First-principles data

| formula | symmetry | system | functional | remark | result |
|---|---|---|---|---|---|
| Ru | P63/mmc | Ar_i, most stable site, Ar next to 4 Ru, Ar taken from Ar gas | PBEsol on rescaled r2SCAN geometries | not checked against measurements; the small cell strains the interstitial, raising its energy | E_sol (no ZPE) 13.77 eV; energy of solution corrected for zero-point vibrations using r2SCAN frequencies 13.85 eV |
| NiSi2 | Fm-3m | Sn on Ni's site, rich limits set by the pure elements or spontaneous vacancies, ignoring other compounds | PBEsol on r2SCAN geometries | not checked against measurements | dissolution energy of Sn from bulk Sn (Ni-rich) 5.32 eV; dissolution energy of Sn from bulk Sn (Si-rich) 3.96 eV |
| TiTaN2 | I41/amd | interstitial Pt, an ordered alloy | optB86b-vdW on r2SCAN geometries | not checked against measurements; it pushes an atom of N off its site | heat of solution of Pt from bulk platinum 9.12 eV |
| Si3Ti5 | P63/mcm | Hf_Ti, the lowest of the inequivalent sites | optB86b-vdW on r2SCAN geometries | not checked against measurements | Hf impurity formation energy, referenced to bulk Hf and bulk Ti -0.07 eV |
| NbSi2 | P6222 | Be on Nb's site, rich limits set by the pure elements or spontaneous vacancies, ignoring other compounds | PBEsol on r2SCAN geometries | not checked against measurements | dissolution energy of Be from bulk Be (Nb-rich) 3.72 eV; dissolution energy of Be from bulk Be (Si-rich) 1.74 eV |
| AlCTi2 | P63/mmc | In_i | optB86b-vdW on r2SCAN geometries | not checked against measurements; it pushes an atom of Al off its site | heat of solution of In from bulk indium 0.87 eV |
| MoN | Pnma | C trapped at a vacancy of N, C next to 6 Mo, including the vacancy's formation, C taken from CH4 with release of H2, removed N referred to the pure element | r2SCAN+rVV10 on rescaled r2SCAN geometries | not checked against measurements; the defect's cell may have distorted, which slightly raises its energy | E_sol (no ZPE) 2.34 eV; energy of solution corrected for zero-point vibrations using r2SCAN frequencies 1.79 eV |
| AlRu | Pm-3m | one I atom captured by the Ru monovacancy, I next to 7 Ru and 7 Al, one Al atom moved from its own site to a site of Ru, including the vacancy's formation, I taken from HI with release of H2, removed Ru referred to the pure element | RPBE on rescaled r2SCAN geometries | not checked against measurements | E_sol (no ZPE) 4.21 eV; energy of solution corrected for zero-point vibrations using r2SCAN frequencies 4.24 eV |